Simulation summary

* calcium strontium magnesium silicide (Ca2SrMgSi2) (P2_1/c, monoclinic), La substituting for Ca (8-fold site), 1-in-8 replacement: PBE lattice parameter along the a axis 9.983 Å, lattice parameter b 8.871 Å, c-axis lattice parameter 7.469 Å, mean dopant-site bond length (CN = 8) 3.332 Å, ΔV_atom/V_atom 0.590 %
* ordered InP0.5As0.5 (Pmn2_1, orthorhombic): PBE lattice parameter along the a axis 4.283 Å, lattice parameter b 8.585 Å, c-axis lattice parameter 6.052 Å, calculated density 5.007 g cm⁻³, average nearest-neighbour interatomic distance 2.599 Å, minimum atomic pair distance r_min 2.579 Å